First-principles data

| formula | case | theory | remark | result |
|---|---|---|---|---|
| zinc-blende Si0.5Ge0.5 | Ir substitutional on Si (Ir_Si), atomically ordered alloy, defect with charge q = +1 | r2SCAN | such values missed their lab check; one k-point can split like atoms by about 0.3 eV; the frozen core may make Si's shifts 10 to 20% too large | initial-state Si 2p binding-energy shift from the perfect crystal (mean over 11 atoms 3.9 Å from the defect's centre) 0.22 eV |
| an O vacancy in amorphous In-Zn oxide (In:Zn = 1:1) | 162-atom sample no. 2 | HISS + transition-state theory with r²SCAN prefactors | a learned potential made the glass; not checked against measurements; the highest saddle's energy is only estimated | log10 of the defect's diffusivity in cm²/s (at 100 °C, Fermi level at the conduction band minimum, with trapping at charge 0) -23.5; log10 of the defect's diffusivity in cm²/s (at 200 °C, Fermi level at the conduction band minimum, with trapping at charge 0) -19.0; log10 of the defect's diffusivity in cm²/s (at 300 °C, Fermi level at the conduction band minimum, with trapping at charge 0) -16.1; log10 of the defect's diffusivity in cm²/s (at 400 °C, Fermi level at the conduction band minimum, with trapping at charge 0) -14.1 |
| the first transition state in the aqueous oxidation of the Ge-Ge bond of Ge(OH)3-GeH3 (a cluster model of germanium) by peracetic acid | 3 further explicit waters, etchant at 1 mol/L, multistep oxidation; at this point: Ge-O forms | B3LYP-D4/C-PCM | - | Ge-Ge distance (bond to the leaving group) 2.435 Å; magnitude of the imaginary frequency 49 cm-1; Ge-O distance (forming bond) 2.633 Å; angle between the forming bond and the bond to the leaving group 85 degrees |
| SiCl3I adspecies on the Si termination of Mo3Si(110) | - | detailed balance with unit sticking on rev-vdW-DF2 | this method missed its lab check on binding energies; an adsorbed state has a lower form, perhaps behind a barrier | log10 of the desorption rate constant in s⁻¹ (200 °C) 9.6; log10 of the desorption rate constant in s⁻¹ (300 °C) 10.8; log10 of the desorption rate constant in s⁻¹ (400 °C) 11.5 |
| interstitial H near the interfaces of the Hf0.5Zr0.5O2/SiO2 stack on Si(001) | 1.0 Å into the Si from interface 1, the upper (001) face of Si against SiO2, bonded to 2 Si at charge +1, bonded to 1 Si at charge -1 | HSE06 | one site in one model; shallow levels aren't counted; its depth differs with its charge | stable charge with the Fermi level at the VBM of Si 1 e; stable charge with the Fermi level at the CBM of Si -1 e |
| unsupported (011) nanosheet comprising 8 cationic layers of m-Hf0.5Zr0.5O2 (P21/c) | alternating Hf and Zr planes, 1 O replaced by NH per 38 Å² cell on each surface | one-shot HSE06 on r²SCAN+rVV10 orbitals and geometries | this method missed its lab check; sensitive to the arrangement of H; the k-mesh can miss a band edge | ionisation energy (from the bulk band edge, face with the higher vacuum level) 7.11 eV; ionisation energy (from the bulk band edge, face with the lower vacuum level) 7.07 eV |
| gas-phase reaction Ru(chd)(CO)2 + Si(NH2)4 → RuH(NHSi(NH2)3)(chd)(CO)2 | second reactant: a molecular model of an amino group; surface modeled: silicon nitride; chd: 1,3-cyclohexadiene | PBE0-D3(BJ)//ωB97X-D3(BJ) | not checked against measurements; a species has a lower, rearranged form; the path may end in a higher isomer of the product | reaction enthalpy at 298 K 30.4 kJ/mol |
| gas-phase ion-pair formation e⁻ + TiCl4(SMe2) → TiCl3(SMe2)⁺ + Cl⁻ + e⁻ | - | r²SCAN-D4//ωB97X-D3(BJ) | not checked against measurements | thermochemical threshold energy at 0 K 6.88 eV |